First-principles data

We ran PBEsol on GaCa3N (Pm-3m) and found that its incompressibility is 54 GPa.

We ran r2SCAN+rVV10 on CrMoPt8 (P4/m) and found that its magnetic moment per atom is 0.20 μ_B/atom.

When fergusonite NbLaO4 (C2/c) (ε = +1.6% along [001], all other strain components zero) is calculated with PBEsol, the minimum optical phonon frequency ω_min at the Γ point (imaginary modes negative) is 107.4 1/cm, the relative permittivity ε_r (electronic contribution, averaged over directions) is 4.879 and the n_avg (long-wavelength limit, mean over directions) is 2.209. Experiment gives unstrained NbLaO4 (C2/c) a refractive index of 2.087 (at 589 nm, least principal value).

When SnBaSSe (Pmm2) is calculated with HSE06, the electron effective mass is 0.44 m0.